r2SCAN+rVV10 predicts that Au1 Cd1 Fr1 S2 [No. 67] has an energy separation between the two highest valence bands of 0.14 eV.
r²SCAN gives α-BiB3O6 [C2] an energy separation between the two highest valence bands of 0.35 eV.
r2SCAN+rVV10 predicts that Cu2BeSiTe4 [I-42m] has an energy separation between the two highest valence bands of 0.00 eV.
r2SCAN+rVV10 gives Cs1 I6 Li2 Sb1 [No. 148] an energy separation between the two highest valence bands of 0.35 eV.
r2SCAN+rVV10 gives Br5 Cl1 Hf1 In2 [No. 107] an energy separation between the two highest valence bands of 0.23 eV.
r²SCAN gives BaAgAuS2 [Cmme] an energy separation between the two highest valence bands of 1.06 eV.
r²SCAN predicts that Au1 N1 Sr2 [No. 160] has an energy separation between the two highest valence bands of 0.00 eV.
r2SCAN+rVV10 predicts that Al1 P3 Rb6 [No. 11] has an energy separation between the two highest valence bands of 0.12 eV.
r²SCAN gives Br1 La1 O4 S1 [No. 12] an energy separation between the two highest valence bands of 0.67 eV.
r²SCAN gives S1 Se4 Zn5 [No. 156] an energy separation between the two highest valence bands of 0.00 eV.
r²SCAN predicts that Au1 La1 O1 Se1 [No. 100] has an energy separation between the two highest valence bands of 0.00 eV.
r2SCAN+rVV10 gives Cs2 Cu2 Te3 [No. 2] an energy separation between the two highest valence bands of 0.14 eV.
r2SCAN+rVV10 gives Br5 Mg1 Rb3 [No. 140] an energy separation between the two highest valence bands of 0.02 eV.
r²SCAN gives Hg1 S3 Zn2 [No. 43] an energy separation between the two highest valence bands of 0.00 eV.
r2SCAN+rVV10 predicts that Ag1 Ba1 P1 S4 [No. 82] has an energy separation between the two highest valence bands of 0.36 eV.
r2SCAN+rVV10 predicts that Br1 Ce1 Cl4 Li1 [No. 12] has an energy separation between the two highest valence bands of 0.48 eV.
r2SCAN+rVV10 predicts that Br1 F2 Rb3 [No. 71] has an energy separation between the two highest valence bands of 0.18 eV.
r²SCAN gives As2 In2 O7 Rb2 [No. 164] an energy separation between the two highest valence bands of 0.00 eV.
r²SCAN predicts that In2TeO6 (indium tellurate) [No. 136] has an energy separation between the two highest valence bands of 0.21 eV.
r²SCAN gives MgO (magnesium oxide) [No. 72] an energy separation between the two highest valence bands of 0.17 eV.
r2SCAN+rVV10 predicts that Cs2 S6 Sb2 U1 [No. 12] has an energy separation between the two highest valence bands of 0.49 eV.
r²SCAN gives Be2 Na6 O5 [No. 136] an energy separation between the two highest valence bands of 0.00 eV.
r2SCAN+rVV10 predicts that As3 F1 Sr5 [No. 140] has an energy separation between the two highest valence bands of 0.00 eV.
r2SCAN+rVV10 gives C14H16N2O6Zn [No. 2] an energy separation between the two highest valence bands of 0.17 eV.
r2SCAN+rVV10 predicts that Sr3Se2S [P-3m1] has an energy separation between the two highest valence bands of 0.00 eV.
r²SCAN predicts that SrZnOS (strontium zinc oxysulfide) [No. 29] has an energy separation between the two highest valence bands of 0.00 eV.
r2SCAN+rVV10 predicts that C10H10N2O3 [P-1] has an energy separation between the two highest valence bands of 0.27 eV.
r2SCAN+rVV10 predicts that C9H8AgN5O3S2 [No. 4] has an energy separation between the two highest valence bands of 0.01 eV.
r²SCAN gives Sr5Al2F16 [Ccce] an energy separation between the two highest valence bands of 0.00 eV.
r2SCAN+rVV10 predicts that Ca2 Sn1 Te3 [No. 164] has an energy separation between the two highest valence bands of 0.85 eV.
r²SCAN gives K3 O8 Pd1 Rh3 [No. 166] an energy separation between the two highest valence bands of 0.13 eV.
r2SCAN+rVV10 predicts that Bi3 La1 Sr3 [No. 198] has an energy separation between the two highest valence bands of 0.00 eV.